Calculated properties

PBEsol gives RbLiCl₂ [P4/nmm, #129] a theoretical widest gap near the Fermi level of 4.820 eV and a theoretical gap between filled and empty levels of 4.820 eV. WC predicts that a 2D form of Nb₂RhS₆ [C2/m, #12] (1 layer) has a work function of 6.02 eV. r²SCAN predicts that a CaYTeSe(112̄0) slab [R3m, #160] (4.2 Å film) has a surface energy of 0.73 J/m2. r²SCAN predicts that a neutral S vacancy (site 4 of 10) in Ta3NbMoS10 [R3m] (45-atom cell) has a density of states within about 0.4 eV of the Fermi level of 0.474 states/eV per atom. WC gives Ta substituting for Ag in delafossite AgInO2 [R-3m] (1 in 7) a net spin moment of the cell of 2 μB and a largest spin moment on one atom of 1.352 μB. MS-B86bl predicts that a neutral N-on-P antisite (next to 4 Al) in Ga3Al2N2P3 [I-4m2] (50-atom cell, from the pure elements) (remark: doubtful: it includes the strain energy of another functional's geometry) has a formation energy of -1.13 eV. PBEsol predicts that a neutral S vacancy (site 3 of 6) in CdZn7S6Te2 [P3m1] (48-atom cell, from the pure elements) has a formation energy of 3.59 eV. MACE-MPA-0 (machine-learned potential) predicts that MgLaIrSi2 [I-4m2] has a shear modulus (Hill average) of 61.61 GPa, a Young's modulus (Hill average) of 157.4 GPa, an elastic constant C11 of 172.4 GPa, an elastic constant C12 of 75.38 GPa, an elastic constant C13 of 92.94 GPa and an elastic constant C33 of 204.0 GPa. rVV10 gives an As dopant on a Se site (site 1 of 3) in ZrSn₄S₇Se₃ [P3m1, #156] (1 in 9) a substitution energy of 1.47 eV. SevenNet-0 (machine-learned potential) gives a neutral As-on-Cu antisite in UCu2As2 [P-3m1] (30-atom cell, from the pure elements) a formation energy of 0.44 eV. PBEsol predicts that a Fe dopant on a Mn site in Mn₂AlB₂ (manganese aluminum boride) [P4/mbm, #127] (1 in 12) has a density of states within about 0.4 eV of the Fermi level of 0.534 states/eV per atom, a spin polarisation near the Fermi level of 30.94 %, a net spin moment of the cell of 6.416 μB and a largest spin moment on one atom of 1.234 μB. vdW-DF-cx gives CrIr [Pmma, #51] a theoretical band gap of 0.00 eV. N12 gives a neutral native Ni interstitial in Ra₂IrNiO₆ [Fm3̄m, #225] (30-atom cell, from the pure elements) (remark: doubtful: it includes the strain energy of another functional's geometry) a formation energy of 2.42 eV. HSE06 gives the (100) surface of KInTe2 [I4/mcm] (4.3 Å film) a theoretical band gap of 2.85 eV. r²SCAN predicts that an IrTe₅(010) slab [C2/m, #12] (6.1 Å film) has a mean distance to the nearest neighbour of 2.681 Å, a distance between the film's outermost nuclei of 4.105 Å and a shortest distance between two atoms of 2.533 Å. PBEsol predicts that IrPt4 [I4/m] has a density of states within about 0.4 eV of the Fermi level of 1.401 states/eV per atom. PBEsol predicts that a neutral Al vacancy (4-fold site) in SrAl₃Si [I4mm, #107] (45-atom cell) has a density of states within about 0.4 eV of the Fermi level of 0.370 states/eV per atom. rVV10 predicts that Bi substituting for Te (site 2 of 3) in Ti2Pt2Se5Te3 [P3m1] (1 in 9) has a density of states within about 0.4 eV of the Fermi level of 0.572 states/eV per atom, a spin polarisation near the Fermi level of 8.29 %, a net spin moment of the cell of 0.539 μB and a largest spin moment on one atom of 0.183 μB. HISS gives a film with its surfaces parallel to the (010) planes of CaPb₂Te₃ (about 10 Å thick, with Sr for the outermost Ca) an electron affinity of 3.10 eV. rVV10 gives W₄Te₃S₅ [Cm, #8] a theoretical band gap of 0.70 eV. r²SCAN predicts that pyrochlore Sc₂Mn₂O₇ has a theoretical widest gap near the Fermi level of 2.083 eV and a theoretical gap between filled and empty levels of 2.083 eV. PBEsol predicts that a Sb dopant on a Sn site in SnPtO₄ [P2/m, #10] (1 in 4) has a substitution energy of 1.14 eV. PET-MAD-S 1.6 (machine-learned potential) gives Cd₄HgS₃Se₂ [Imm2, #44] a formation energy of -0.68 eV/atom. SCAN+rVV10 predicts that a neutral Pt vacancy (site 3 of 3) in La₂Pt₄Ga₃Si [C222, #21] (30-atom cell, from the pure elements) (remark: doubtful: it includes the strain energy of another functional's geometry) has a formation energy of 3.60 eV. LDA predicts that FeIr₂Rh [I4/mmm, #139] has a density of states within about 0.2 eV of the Fermi level of 1.106 states/eV per atom, a mean Fermi velocity of 3.592 10⁵ m/s, a spin polarisation near the Fermi level of 4.73 % and a largest spin moment on one atom of 2.501 μB. PBEsol predicts that Hf₃Rh₂In₃ [P31m, #157] has a density of states within about 0.4 eV of the Fermi level of 0.460 states/eV per atom. r2SCAN+rVV10 predicts that MnPt₂Cu₆ [C2/m, #12] (remark: not the ground state) has a net magnetic moment of 0.47 μB/atom. HSE06 gives a TaCo₂NiSi₅(112̄0) slab [P3m1, #156] (5.7 Å film) a work function of 4.81 eV. LDA predicts that the (110) surface of MgRuIn2 [Cmcm] (9.7 Å film) has a work function of 3.58 eV. r²SCAN gives a film with its surfaces parallel to the (112̄0) planes of Ni₂AgIn₂ (about 9 Å thick, with Pd for the outermost Ag) a work function of 4.49 eV. PET-OMat-S (machine-learned potential) predicts that AlSnS₂ [I4/mcm, #140] has a volume of 24.1 Å³/atom. rev-vdW-DF2 predicts that a Cl dopant on a N site (site 2 of 7) in HfZr₅TiN₇ [Cm, #8] (1 in 21) has a density of states within about 0.4 eV of the Fermi level of 0.357 states/eV per atom.